Computed values

Cu7AlSe8 (C2) by r2SCAN → volume per atom 20.5 Å^3/atom
Ba2CuSn3 (Fmmm) by r2SCAN → volume per atom 32.8 Å^3/atom
monoclinic IrLa4PTe2 (P2/m, no. 10) by r2SCAN+rVV10 → volume per atom 30.6 Å^3/atom
RbK2MnCl6 (P21/c) by r2SCAN+U+rVV10 → volume per atom 28.5 Å^3/atom